Simulation summary

At the r²SCAN level, VMnSb₂ (P3̄m1) shows a calculated density of 6.83 g/cm3 and a D(EF) of 0.54 per eV per atom.
According to r²SCAN, GdYGa₂Al₂ (P6̄m2) has a calculated density of 5.61 g/cm3, an energy above the convex hull of competing phases of 29 meV atom⁻¹, a cohesive energy of 4.14 eV per atom and a D(EF) of 0.39 per eV per atom.
According to r²SCAN+U+rVV10, LiMnVCl₆ (P312) has a calculated density of 2.77 g/cm3 and an energy above the convex hull of competing phases of -1 meV atom⁻¹.
When ZrNI (FeOCl type, Pmmn) is measured, the density is 5.31 g/cm³ (X-ray density, X-ray powder diffraction). According to r²SCAN+rVV10, beta-ZrNI has a calculated density of 6.10 g/cm3, an energy above the convex hull of competing phases of 14 meV atom⁻¹ and a cohesive energy of 5.73 eV per atom.
At the r²SCAN level, CsMnO₂ (I4̄2d) shows a calculated density of 4.87 g/cm3, an energy above the convex hull of competing phases of 101 meV atom⁻¹, a cohesive energy of 4.25 eV per atom and a D(EF) of 0.27 per eV per atom.
At the r²SCAN level, VMn₄CoAl₂ (R3m) shows a calculated density of 6.09 g/cm3, a cohesive energy of 3.98 eV per atom and a D(EF) of 0.44 per eV per atom.
According to r²SCAN, KCuSe (P4/nmm) has a calculated density of 4.41 g/cm3, an energy above the convex hull of competing phases of 90 meV atom⁻¹ and a cohesive energy of 3.15 eV per atom.
According to r²SCAN, Mn₃FeGaSe₆ (P6₃) has a calculated density of 4.55 g/cm3 and a cohesive energy of 3.66 eV per atom.
According to r²SCAN, MgAu2Sn3Bi3 (R3m) has a calculated density of 8.87 g/cm3, a cohesive energy of 2.88 eV per atom and a D(EF) of 0.269 per eV per atom.
At the r²SCAN+rVV10 level, CuAlCl₄ (P3₁21) shows a calculated density of 2.65 g/cm3, an energy above the convex hull of competing phases of 34 meV atom⁻¹ and a cohesive energy of 3.60 eV per atom.
At the PBE level, Lu4Ir7Ge4Si2 (I4/mmm) shows a calculated density of 13.95 g/cm3, an energy above the convex hull of competing phases of 1 meV atom⁻¹, a cohesive energy of 6.32 eV per atom and a D(EF) of 0.32 per eV per atom.
When SrCl2 (cubic, Fm-3m) is measured, the density is 3.05 g/cm³. At the vdW-DF3-opt2 level, SrCl₂ (P3̄m1) shows a calculated density of 2.83 g/cm3 and an energy above the convex hull of competing phases of 103 meV atom⁻¹.
At the r²SCAN+U level, RbMnF5 (P4/mmm) shows a calculated density of 3.34 g/cm3 and an energy above the convex hull of competing phases of 54 meV atom⁻¹.
According to PBE, CePd4Al8 (I4/mmm) has a calculated density of 6.02 g/cm3, an energy above the convex hull of competing phases of 38 meV atom⁻¹, a cohesive energy of 4.28 eV per atom and a D(EF) of 0.81 per eV per atom.
According to PBE+U, Ca₂Co₃Fe₂O₁₀ (P1) has a calculated density of 4.42 g/cm3.
At the r²SCAN level, Th₂Cu₂ZnGe (Pmn2₁) shows a calculated density of 9.75 g/cm3, a cohesive energy of 4.59 eV per atom and a D(EF) of 0.522 per eV per atom.
At the r²SCAN level, Cr₂MnFe₂B₂ (Amm2) shows a calculated density of 6.94 g/cm3, an energy above the convex hull of competing phases of 57 meV atom⁻¹, a cohesive energy of 4.76 eV per atom and a D(EF) of 0.49 per eV per atom.
At the r²SCAN level, β-LiAsSe₂ shows a calculated density of 4.38 g/cm3, an energy above the convex hull of competing phases of -14 meV atom⁻¹ and a cohesive energy of 3.01 eV per atom.
According to r²SCAN+D4, SCl₂·H₂O (P2₁) has a calculated density of 1.78 g/cm3 and an energy above the convex hull of competing phases of 134 meV atom⁻¹.
According to r²SCAN, Li₂PdP (P6₃/mmc) has a calculated density of 4.39 g/cm3, an energy above the convex hull of competing phases of 10 meV atom⁻¹, a cohesive energy of 3.38 eV per atom and a D(EF) of 0.39 per eV per atom.
According to PBE, CrB-type ZrPt has a calculated density of 12.28 g/cm3, an energy above the convex hull of competing phases of -115 meV atom⁻¹, a cohesive energy of 6.97 eV per atom and a D(EF) of 0.42 per eV per atom.
According to PBE, Mn₄OS₃ (R3m) has a calculated density of 3.47 g/cm3 and a cohesive energy of 4.27 eV per atom.
According to r²SCAN, C15b MgCu₄Sn has a calculated density of 7.73 g/cm3, an energy above the convex hull of competing phases of -23 meV atom⁻¹, a cohesive energy of 3.54 eV per atom and a D(EF) of 0.14 per eV per atom.
At the r²SCAN level, Mo₃Ni₃Ge₂P (P6̄2m) shows a calculated density of 9.12 g/cm3, an energy above the convex hull of competing phases of 21 meV atom⁻¹, a cohesive energy of 4.98 eV per atom and a D(EF) of 0.62 per eV per atom.
According to PBE, CsCl-type TiZn has a calculated density of 6.05 g/cm3, an energy above the convex hull of competing phases of -15 meV atom⁻¹, a cohesive energy of 3.39 eV per atom and a D(EF) of 0.25 per eV per atom.
According to r²SCAN+rVV10, PdICl (Pca2₁) has a calculated density of 5.57 g/cm3 and a cohesive energy of 2.87 eV per atom.
At the r²SCAN level, C14 Laves phase Mo₂Ni₃Si shows a calculated density of 9.11 g/cm3, a cohesive energy of 5.33 eV per atom and a D(EF) of 0.71 per eV per atom.
At the r²SCAN level, Cs₃AuPb₅ (P6₃/mmc) shows a calculated density of 5.79 g/cm3, an energy above the convex hull of competing phases of 153 meV atom⁻¹ and a cohesive energy of 2.38 eV per atom.
At the r²SCAN level, BaLaCu₄O₈ (Immm) shows a calculated density of 5.41 g/cm3, an energy above the convex hull of competing phases of 37 meV atom⁻¹, a cohesive energy of 4.77 eV per atom and a D(EF) of 0.34 per eV per atom.
According to r²SCAN+rVV10, Ra₂SnCl₆ (P31m) has a calculated density of 4.96 g/cm3, an energy above the convex hull of competing phases of 8 meV atom⁻¹ and a cohesive energy of 4.01 eV per atom.
At the PBE level, Ti₂Ni₃Si (P6₃/mmc) shows a calculated density of 6.55 g/cm3, an energy above the convex hull of competing phases of 33 meV atom⁻¹, a cohesive energy of 5.52 eV per atom and a D(EF) of 1.00 per eV per atom.
According to r²SCAN, Mn₂FeSi (I4̄m2) has a calculated density of 6.76 g/cm3, a cohesive energy of 4.17 eV per atom and a D(EF) of 0.43 per eV per atom.